DFT results

Compound, Space group, Case, Functional, Remark, Conduction-band effective mass [m0]
CClN, Pmmn, -, mBEEF, doubtful, 1.02
CsNa2P, R-3m, constrained to the CsNa2As lattice, DFT-HSE06, -, 0.15
calcium ferrite-type CaAl2O4, Pnma, -, DFT-r2SCAN, -, 0.88
Sc3Ga2Al3P8, Cmm2, +1.6% biaxial strain in the (001) plane, TPSS, -, 0.36
C10H22, P-1, at p = 0.5 GPa, mBJ, -, 1.08
CAtN, R3m, constrained to the CIN lattice, r²SCAN+D3(BJ)+SOC, -, 0.87
Ca3Mg2Li2P4, P-3m1, -, DFT-r2SCAN, -, 0.45
Bi3InTe6, R3m, -, r²SCAN+D3(BJ), doubtful: the gap is so narrow that the bands may be inverted, 0.18